DFT results

Task: estimate the GGA-PBEsol result for ReW3 (space group #123).
Answer: mean atomic volume 15.4 Å³ per atom